{"compound": "ordered NiGe0.25Si0.75", "space_group": "Pm", "system": "(001) biaxial strain, ε = +2%", "method": "DFT-PBE", "computed band gap [eV]": 0.0}